Simulation summary

[PBEsol on r2SCAN geometries] amorphous SiO2 bearing F, in a rearranged configuration, one impact of a neutral 50 eV Ar atom, θ = 0°, impact point 0.1 Å from the uppermost Si atom, impact parameter 0.89 Å to an F at +0.8 Å and 0.10 Å to an Si at −0.4 Å relative to the top, T_s = 0 K (remark: not checked against measurements; one trajectory, not a mean; a learned potential made the glass): E(relaxed slab) + E(departed species at rest) − E(initial slab) − E(free projectile) = 5.80 eV